Computed values

an O vacancy with added 2 F near the interface of orthorhombic Hf0.5Zr0.5O2(100) on amorphous Al2O3, 0.0 Å into the amorphous Al2O3 from interface 1 by r2SCAN (remark: one site in one model; not checked against measurements) → binding energy (positive if bound) relative to 2 separate atoms of interstitial F 6.0 Å into the orthorhombic Hf0.5Zr0.5O2 (Fermi level at the CBM of orthorhombic Hf0.5Zr0.5O2) 2.39 eV